[HSE06] PdTe5 in Cmmm (remark: doubtful: it includes the strain energy of another functional's geometry): heat of formation = -0.15 eV/atom
[PBEsol] AgCa2GaTe4 in I-42m: calculated smallest direct gap = 1.297 eV
[r²SCAN+rVV10] GaS in R-3m: direction-averaged hole mass mh (harmonic mean) = 0.512 m₀
[r2SCAN] anosovite-type tritantalum pentanitride, +4.5% shear strain between [001] and [010]: strain energy = 10.10 meV atom⁻¹, τ = 5.578 GPa
[HLE17] B11 TiAg in P4/nmm: electronic DOS in a window of about ±0.2 eV centered on the Fermi energy = 0.785 states/eV per atom
[SCAN+rVV10] Sn2STe in R-3m: calculated band gap Eg = 0.00 eV
[r2SCAN] C54 titanium digermanide in Fddd, +0.5% biaxial strain in the (010) plane: electronic DOS in a window of about ±0.2 eV centered on the Fermi energy = 0.339 states/eV per atom, strain energy = 0.919 meV atom⁻¹, average in-plane stress (σxx + σyy)/2 (tensile > 0) = 1.768 GPa
[PBEsol] SnZrO3 in P4mm, +1% uniaxial strain along [110]: direction-averaged hole mass mh (harmonic mean) = 0.505 m₀
[PBEsol] Fe13Ga3 in Amm2, at 2.5 GPa: average volume per atom = 11.2 Å3/atom
[HSE06] Pb2TiO4 in I4/mmm, at 3 GPa: relative volume change = -2.051 %
[PBEsol+SOC] Ti3Pd4 in I4/mmm: calculated band gap Eg = 0.00 eV
[SevenNet-l3i5 (machine-learned potential)] HfZrTi2Si8 in Pm, -0.8% biaxial strain in the (100) plane: average volume per atom = 15.4 Å3/atom